Calculated properties

HSE06 predicts that HoKCs2Cl6 (Fm-3m) has a calculated band gap of 5.8 eV.
PBE predicts that TaSi (P63/mmc) (at 1.5 GPa) (remark: doubtful) has a Fermi velocity averaged over the Fermi surface of 3.828 10⁵ m/s.
SevenNet-l3i5 (machine-learned potential) predicts that Ti3WO8 (C222) has a bulk modulus K of 161 GPa.
PBEsol predicts that Ga5InN6 (P3m1) has a harmonic mean of the directional hole effective masses of 0.528 m_0.
WC+SOC predicts that ZnSiN2 (R3m) has a harmonic mean of the directional hole effective masses of 0.579 m_0.
PBEsol predicts that CrB4 (Immm) has a lowest optical phonon frequency at Γ (imaginary shown as negative) of 400.9 cm^-1.
PBEsol gives TiZrLa2O7 (Cmc21) (+2% uniaxial strain along [100]) a maximum distance from Ti to its first-shell neighbors of 2.065 angstrom and an average transverse strain of -0.603 %.
optB88-vdW gives NiCo4Si10 (C2/m) (-2.4% uniaxial strain along [010]) a calculated band gap of 0.0 eV.
PBE gives α-NaS (P-62m) a harmonic mean of the directional hole effective masses of 1.062 m_0.
In the lab, NbN (phase not stated) shows a formation enthalpy of -59 kcal/mol (298 K). PBEsol predicts that NbN (P63mc) has a formation energy of -0.9 eV atom⁻¹.
PBEsol gives Cs2PbSnIBr5 (Pmmm) a formation energy of -1.3 eV atom⁻¹.
PBEsol gives CdZn2 (P6/mmm) a mass density of 8.002 g/cm³, an average distance from each atom to its closest neighbor of 2.659 angstrom, a lattice constant a of 4.357 angstrom, a unit cell dimension c of 3.069 angstrom and an average of the 14 shortest interatomic distances from the Cd site of 2.964 angstrom.